First-principles data

We ran r2SCAN+rVV10 on initially bare Al(100), after adsorbing 0.8 N per nm² (1.27 nm² cell) (remark: a rebuilt layer, which a real surface needn't reach; from a provisional projection) and found that its average N-Al ICOHP for added N bonded to 4 Al (at least one of them more than 0.6 Å above the N) is -5.21 eV and its ICOBI_avg(N–Al) for introduced N bound to 4 Al (the highest of them more than 0.6 Å above that N) is 0.57.